Simulation summary

* amorphous InGaZnO4, nearest metal to an H on metal at an O vacancy holding two H (charge 0): HSE06 ΔSCF on r²SCAN geometries (remark: not checked against measurements; a learned potential made the glass; some sites include a lasting rearrangement of the glass) shift in In 3d core-electron binding energy (ΔCEBE) from the In average of the film without defects, maximum of 8 indium sites 0.22 eV, site-to-site variation (1σ) in the In 3d core-level shift across the 8 sites where the atom in question is In 0.18 eV